First-principles data

DFT (r2SCAN) run on Ba2PtAu (space group Fm-3m) finished: enthalpy of formation = -0.80 eV atom⁻¹
r²SCAN+rVV10 run on Ga3AlSe4 (space group P3m1) finished: magnetic moment per atom = 0.00 μB/atom
DFT (r2SCAN) run on Cs6Gd4O9 (space group P-3m1) finished: enthalpy of formation = -2.46 eV atom⁻¹
r²SCAN, against HSE06's band edges run on Ca3Mg2Bi2Te2 (space group R-3m), interstitial H (H_i) finished: donor ionization energy ΔE_D from the conduction band edge = 1.19 eV, acceptor transition level relative to the valence band maximum = 0.37 eV, ionisation energy of the defect's deepest level with respect to the closer band edge = 0.37 eV